{"formula": "α-cristobalite SiO2(101) surface with 4.9 single silanol groups per nm²", "case": "band of the Si-O stretch of OH bonded to Si (mixed with the bend of OH bonded to Si; motion of the slab's own bonds; the lower in wavenumber of 2 such; 2 modes per cell) at the reacting site after the step La-O-H* + HfCl4 → La-O-HfCl3* + HCl (earlier: LaCp3 binds at O-H and loses Cp as CpH, then H2O replaces the grafted group's Cp with OH, releasing CpH (twice)), cell covering 1.6 square nanometres", "xc": "r²SCAN+rVV10", "remark": "the product may have lower forms", "mean length of the stretching bonds [Å]": 1.630, "Cartesian force constant between the bond's two atoms (along the bond) [eV/Å²]": 26.3, "share of the named motion in the band [%]": 59}